Formula & Theory & Orientation-averaged linear CTE (1000 K) [ppm/°C] & Orientation-averaged linear CTE (1300 K) [ppm/°C] \\
\hline
CuAu-ordered In$_{0.5}$Ga$_{0.5}$P & r²SCAN & 6.3 & 6.3 \\